Simulation summary

Compound, Space group, Case, Method, Remark, Calculated Eg^dir [eV]
Sr2SnTiO6, Pmm2, -, LDA, -, 2.936
LiAlC2O6, R-3, -, BLYP, -, 5.088
sodium metasilicate, Cmc21, +2% biaxial strain in the (010) plane, WC, -, 4.179
ordered Sn0.1Si0.4Ge0.5, I-4m2, +1% uniaxial strain along [110], PBEsol, doubtful: the gap is so narrow that the bands may be crossed or inverted, 0.089
ordered Si0.5Ge0.5, P3m1, +1% uniaxial strain along [1-100], GLLB-SC, -, 0.761
titanium(IV) sulfide, -, "two-dimensional crystal, on the lattice of ZrS2", PBE, -, 0.642
ordered SnSe0.5Te0.5, -, "two-dimensional crystal, +3% biaxial strain in its plane", PBEsol, "doubtful: the k-points may have missed a band edge, or a crossing of bands", 0.768
Ag3Cl2F, I4/mmm, -, revPBE, -, 2.196
NaBiTe2, Fdd2, -, PBE, -, 0.977
ScGaAl2O6, R3, -, HSE06, -, 5.958
SnSi4C5, R3m, -, PW91, -, 2.639
CuPt-ordered In2PAs, R3m, +2% biaxial strain in the (0001) plane, HSE06, "doubtful: the step to a band edge, which was taken from another method's bands, may not hold here", 0.620